{"compound": "Mo4Nb", "space_group": "R-3m", "method": "PET-OMAD-S (machine-learned potential)", "softest optical mode frequency at q = 0 (negative if unstable) [cm^-1]": 64.24}
{"compound": "ScBN2", "space_group": "R3", "system": "on the lattice of AlBN2", "method": "PBE+D3(BJ)", "calculated minimum vertical band gap [eV]": 0.423}
{"compound": "Co3ScB2", "space_group": "P6/mmm", "system": "+0.75% (11-20) biaxial strain", "method": "GGA-PBE", "lattice parameter a [angstrom]": 4.920, "length of lattice vector c [angstrom]": 2.979, "mass per unit volume [g/cm3]": 6.512, "average nearest-neighbor distance [angstrom]": 2.182, "shortest Co–neighbor distance in the first coordination shell [angstrom]": 2.053, "d_max from Co to its first coordination shell [angstrom]": 2.059, "experiment": "unstrained Co3ScB2 (P6/mmm): a = 4.864 Å (298 K)"}
{"compound": "A-lanthanum oxide", "system": "-1% (0001) biaxial strain", "method": "GGA-PBEsol", "lattice parameter a [angstrom]": 3.866, "length of lattice vector c [angstrom]": 6.114, "mass per unit volume [g/cm3]": 6.838, "average nearest-neighbor distance [angstrom]": 2.403, "shortest La–neighbor distance in the first coordination shell [angstrom]": 2.331, "d_max from La to its first coordination shell [angstrom]": 2.690, "experiment": "unstrained La2O3 (P-3m1): density 6.51 g/cm³ (approximate); unstrained La2O3 (hexagonal La2O3 type, P-3m1): a = 3.93, c = 6.12 Å (X-ray diffraction)"}
{"compound": "Tl9Sb2AsS9", "space_group": "P3m1", "system": "+3% biaxial strain in the (11-20) plane", "method": "revPBE", "CBM effective mass [m₀]": 0.69}
{"compound": "Al2CoRu", "space_group": "Fm-3m", "method": "PET-MAD-S 1.6 (machine-learned potential)", "aggregate compressional wave velocity V_P [km/s]": 7.156, "polycrystalline shear wave velocity [km/s]": 4.200, "Θ_D (elastic) [K]": 600.0}
{"compound": "ZnIn2S4", "space_group": "P63mc", "system": "-3% uniaxial strain along [1-100]", "method": "PET-OMat-S+D3(BJ) (machine-learned potential)", "remark": "without LO-TO splitting", "highest phonon wavenumber at q = 0 (without LO–TO splitting) [cm^-1]": 370}
{"compound": "La3YO6", "space_group": "P3m1", "method": "GGA-PBE", "volume per atom [A^3/atom]": 16.0}
{"compound": "Sb2Te3", "system": "sheet, -1.5% biaxial strain in its plane", "method": "GGA-PBE", "softest optical mode frequency at q = 0 (negative if unstable) [cm^-1]": 45.02}
{"compound": "Ni5Cu3Sn4", "space_group": "P3m1", "method": "SevenNet-0 (machine-learned potential)", "remark": "doubtful: it relaxed to a cell whose proportions differ from the given one's by over 8%", "heat of formation [eV atom⁻¹]": -0.05}
{"compound": "HgZnS2", "space_group": "P3m1", "method": "DFT-LDA", "incompressibility [GPa]": 80}
{"compound": "Pb4SSeTe2", "space_group": "Pmm2", "method": "GFN1-xTB (tight binding)", "softest optical mode frequency at q = 0 (negative if unstable) [cm^-1]": -156.1}